{"compound": "cubic Ba-Au compound Ba2Au", "space_group": "Fm-3m, cubic", "method": "r2SCAN", "DOS within ~0.2 eV of EF [states/eV per atom]": 1.232, "mean Fermi speed [10⁵ m/s]": 3.807, "directionally averaged bare plasma frequency [eV]": 3.796, "bulk resistivity × MFP, directional mean [10⁻¹⁶ Ω m²]": 15.64}
{"compound": "cubic Zr-V-W compound ZrV4W", "space_group": "F-43m, cubic", "method": "HSE06", "DOS within ~0.2 eV of EF [states/eV per atom]": 1.072, "elastic modulus C11 [GPa]": 179.3, "elastic modulus C12 [GPa]": 221.6, "elastic modulus C44 [GPa]": 29.10}